orthorhombic Bi2MgO5 [Pbca], magnesium vacancy (V_Mg), in equilibrium with the phases into which the crystal would decompose; r²SCAN with HSE06 band edges (remark: further charges may be stable); formation energy with the Fermi level at midgap: 2.55 eV